Relaxed structures from a DFT study of these cases:
- interstitial O in TiSi (Pnma)
- interstitial O next to a vacancy of Ti in TiSi (Pnma)
- off-center O on Si's site in TiSi (Pnma)

They can include metastable forms and reference structures, such as a clean host or a free molecule. Learned potentials proposed many of the starting structures, and made any amorphous part.

A periodic cell (OSi95Ti96), relaxed in r2SCAN:
192
Lattice="0 -10.8938 9.9812 0 10.8938 9.9812 -13.0156 0 -9.9812" pbc="T T T"
Si -12.677 -2.686 -6.756
Ti -10.756 -0.71 -6.81
Si -12.718 0.908 -6.729
Ti -11.863 -2.704 -4.33
Si -10.057 -0.833 -4.259
Ti -11.921 0.908 -4.301
Si -10.057 2.648 -4.259
Ti -11.863 4.52 -4.33
Si -6.83 -0.901 -3.26
Ti -8.635 -2.715 -3.133
Ti -8.644 0.908 -3.07
Ti -10.907 -4.535 -1.855
Ti -4.408 -0.901 -1.864
Ti -10.907 6.351 -1.855
Si -12.73 -6.354 -1.771
Si -12.737 -2.729 -1.762
Si -6.232 -2.708 -1.784
Ti -10.927 -0.91 -1.831
Si -12.748 0.908 -1.755
Si -6.235 0.908 -1.792
Ti -10.927 2.726 -1.831
Si -12.737 4.544 -1.762
Si -12.73 8.169 -1.771
Si -9.471 -6.352 -0.729
Si -9.482 -2.724 -0.716
Si -9.5 0.908 -0.695
Si -2.968 0.908 -0.724
Si -9.482 4.539 -0.716
Ti -7.652 -4.532 -0.643
Ti -7.665 -0.899 -0.648
Ti -7.665 2.715 -0.648
Ti -11.864 -9.986 0.625
Ti -11.859 -6.366 0.643
Ti -11.873 -2.734 0.65
Ti -5.368 -2.725 0.638
Ti -5.368 0.908 0.632
Ti -11.873 4.55 0.65
Ti -5.368 4.54 0.638
Ti -11.859 8.182 0.643
Si -10.037 -8.18 0.697
Si -10.045 -4.547 0.725
Si -10.055 -0.913 0.735
Si -3.54 -0.904 0.724
Ti -11.879 0.908 0.656
Si -10.055 2.729 0.735
Si -3.54 2.72 0.724
Si -10.045 6.362 0.725
Ti -8.619 -6.374 1.85
Si -6.799 -4.553 1.779
Si -6.798 -0.91 1.768
Si -0.254 -0.896 1.786
Si -6.798 2.726 1.768
Si -6.799 6.368 1.779
Ti -8.619 8.19 1.85
Ti -8.618 -2.732 1.855
Ti -2.095 -2.71 1.86
Ti -8.619 0.908 1.857
Ti -2.096 0.908 1.855
Ti -8.618 4.547 1.855
Ti -10.894 -4.562 3.139
Ti -4.413 -4.552 3.139
Ti -10.911 -0.912 3.142
Ti -4.402 -0.909 3.133
Ti -10.911 2.728 3.142
Ti -4.402 2.725 3.133
Ti -10.894 6.377 3.139
Ti -4.413 6.367 3.139
Ti -10.756 -8.369 3.172
Si -12.677 -6.392 3.225
Si -6.264 -6.396 3.236
Si -12.726 -2.736 3.222
Si -6.231 -2.733 3.216
Si -12.734 0.908 3.22
Si -6.226 0.908 3.209
Si -6.231 4.549 3.216
Si -12.726 4.552 3.222
Si -6.264 8.211 3.236
O -9.264 -9.986 3.486
Ti -7.807 -8.359 4.281
Si -9.495 -6.41 4.287
Si -2.958 -6.347 4.273
Ti -7.672 -4.568 4.348
Si -9.478 -2.733 4.269
Si -2.972 -2.725 4.265
Ti -7.657 -0.911 4.344
Si -9.479 0.908 4.263
Si -2.968 0.908 4.266
Ti -7.657 2.726 4.344
Si -9.478 4.549 4.269
Si -2.972 4.54 4.265
Ti -7.672 6.384 4.348
Si -9.495 8.226 4.287
Ti -7.807 10.175 4.281
Ti -1.137 -4.52 4.352
Ti -1.143 -0.911 4.362
Ti -1.143 2.726 4.362
Ti -5.391 -9.986 5.604
Ti -5.36 -6.363 5.63
Ti -11.869 -2.729 5.635
Ti -5.362 -2.733 5.626
Ti -11.87 0.908 5.629
Ti -5.362 0.908 5.62
Ti -11.869 4.544 5.635
Ti -5.362 4.548 5.626
Ti -5.36 8.179 5.63
Si -3.546 -8.174 5.706
Si -10.05 -4.55 5.709
Si -3.541 -4.542 5.713
Si -10.046 -0.911 5.707
Si -3.543 -0.91 5.711
Si -10.046 2.727 5.707
Si -3.543 2.726 5.711
Si -10.05 6.366 5.709
Si -3.541 6.358 5.713
Si -6.83 -8.178 6.721
Ti -8.635 -6.363 6.848
Ti -2.109 -6.357 6.846
Si -6.8 -4.55 6.757
Si -0.286 -4.536 6.766
Ti -8.614 -2.729 6.839
Ti -2.115 -2.728 6.847
Si -6.787 -0.914 6.752
Si -0.303 -0.912 6.782
Ti -8.603 0.908 6.817
Si -6.787 2.73 6.752
Si -0.303 2.727 6.782
Ti -8.614 4.545 6.839
Ti -2.115 4.544 6.847
Si -6.8 6.366 6.757
Si -0.286 6.351 6.766
Ti -2.109 8.172 6.846
Ti -2.121 0.908 6.852
Ti -4.408 -8.177 8.117
Ti -4.403 -4.555 8.124
Ti -10.908 -0.914 8.117
Ti -4.398 -0.912 8.123
Ti -10.908 2.729 8.117
Ti -4.398 2.728 8.123
Ti -4.403 6.37 8.124
Si -6.232 -6.37 8.197
Si -6.217 -2.734 8.2
Si -12.728 0.908 8.202
Si -6.218 0.908 8.186
Si -6.217 4.55 8.2
Si -9.47 0.908 9.203
Ti -1.137 -8.176 9.35
Si -2.968 -6.364 9.26
Ti -7.652 -4.546 9.338
Si -9.471 -2.726 9.252
Si -2.971 -2.735 9.259
Ti -7.646 -0.914 9.309
Si -2.966 0.908 9.259
Ti -7.646 2.73 9.309
Si -2.971 4.551 9.259
Si -2.968 8.18 9.26
Ti -1.137 9.991 9.35
Ti -1.142 -4.549 9.353
Ti -1.152 -0.917 9.353
Ti -1.152 2.732 9.353
Ti -1.142 6.365 9.353
Ti -5.361 -2.733 10.622
Ti -5.341 0.908 10.585
Ti -5.361 4.548 10.622
Si -3.538 -4.55 10.709
Si -10.037 -0.898 10.679
Si -3.534 -0.916 10.699
Si -3.534 2.731 10.699
Si -3.538 6.365 10.709
Si -6.772 -0.906 11.723
Ti -8.544 0.908 11.721
Si -6.772 2.722 11.723
Si -0.254 -8.182 11.767
Ti -2.095 -6.368 11.841
Si -0.274 -4.559 11.769
Ti -2.105 -2.734 11.838
Si -0.287 -0.915 11.763
Ti -2.109 0.908 11.833
Si -0.287 2.73 11.763
Ti -2.105 4.55 11.838
Si -0.274 6.375 11.769
Ti -4.383 -0.926 13.108
Si -6.15 0.908 13.148
Ti -4.383 2.741 13.108
Si -2.963 0.908 14.246
Ti -1.137 -4.558 14.333
Si -2.958 -2.731 14.254
Ti -1.146 -0.912 14.334
Ti -1.146 2.727 14.334
Si -3.546 -0.904 15.687
Si -0.286 -0.909 16.746
Si -0.286 2.725 16.746
Ti -2.11 0.908 16.825
